Calculated properties

formula & space group & functional & volume [Å3/atom] \\
\hline
DyAgSn & P6$_3$mc & r²SCAN & 23.6 \\
CaMn3Al9 & C2/m & r²SCAN & 16.0 \\